Calculated properties

[DFT (r2SCAN)] ordered In0.375Al0.625P0.125As0.875 (space group R3m, no. 160), neutral missing aluminum atom (V_Al) (site 5 of 5), 48 atoms per supercell, pure elements as reference: formation energy = 4.5 eV
[PET-OMat-S (machine-learned potential)] ordered Mg0.2Cd0.4Zn0.4O (space group Cm, no. 8), neutral native magnesium interstitial (Mg_i), 30 atoms per supercell, pure elements as reference: formation energy = 0.0 eV
[MS-PBEl] BeGeN2 (space group Pna21, no. 33), (100) surface, 12.9 Å thick (remark: doubtful: it includes the strain energy of another functional's geometry): E_surf = 2.0 J/m²
[OFR2] Fe2Te (space group P-3m1, no. 164): density of states within about 0.2 eV of the Fermi energy = 0.903 states/eV per atom, degree of spin polarisation around E_F = -23.14 %, highest spin magnetic moment among all atomic sites = 2.516 Bohr magnetons
[DFT (PBEsol)] LiAg5I6 (space group P31m, no. 157): relative permittivity ε_r (electronic contribution, averaged over directions) = 4.958, long-wavelength index of refraction (isotropic average) = 2.227
[SevenNet-0 (machine-learned potential)] Cd5ZnS6 (space group Pm, no. 6), aluminum substitutional on cadmium (Al_Cd) (site 1 of 5), 1 in every 20 substituted: ΔE_sub = -1.2 eV
[DFT (PBEsol)] ordered Sc0.5Ga0.25Al0.25N (space group C2/m, no. 12): speed of sound (shear waves, polycrystal) = 5.150 km/s, Debye temperature from elastic constants = 790.4 K
[MACE-MPA-0 (machine-learned potential)] Ti5Ge2Si (space group Fmmm, no. 69), neutral missing germanium atom (V_Ge), 32 atoms per supercell, pure elements as reference: formation energy = 2.8 eV
[MS0] Hf4ZrS8Te2, sheet: ionization energy = 5.3 eV
[DFT (LDA)] ordered Mg0.5Hg0.5SiP2 (space group I-4, no. 82): bulk elastic modulus = 88 GPa
[DFT (PBEsol)] YPd3Au4 (space group I4/mmm, no. 139): bulk elastic modulus = 157 GPa
[MS1] KCN6O2 (space group P-1, no. 2), (010) surface, 12.1 Å thick: electron affinity (EA) = 3.1 eV